DFT results

| Compound | Case | Functional | Remark | Result |
|---|---|---|---|---|
| low-cristobalite SiO2(101) with 4.9 single silanol groups per square nanometre | reaction O-AlEt2* + O3 → O-AlEt(OOOEt)* (oxidant's insertion; following O-H* + AlEt3 → O-AlEt2* + C2H6; the grafted Al is bonded to one O and one OH of the surface), 1.63 nm² cell | r2SCAN+rVV10 | its electronic state is in doubt | Bader charge of the reacting Al atom at the transition state 2.47 e; Bader charge of the reacting C atom at the transition state -0.50 e |
| clean Pd(111) | reaction AlMe3 → AlMe2* + Me* (dissociative adsorption), 1.05 nm² cell | r2SCAN+rVV10 | r2SCAN+rVV10's magnetism here may be an artefact | Bader charge of the reacting Al atom at the transition state 2.21 e; Bader charge of the reacting C atom at the transition state -0.16 e |
| H-terminated AlN(0001) apart from the reaction site | reaction OH* + H* → O* + H2(g) (elimination from an adsorbed fragment; the group's H leaves with the other site's H, and its O atom bonds to that site) at two neighbouring top atoms (Al-OH and Al-H), H on three top atoms in four, 1.00 nm² cell | r2SCAN+rVV10 | the surface rearranged as it relaxed | Bader charge of the reacting Al atom at the transition state 2.50 e; Bader charge of the reacting O atom at the transition state -1.59 e |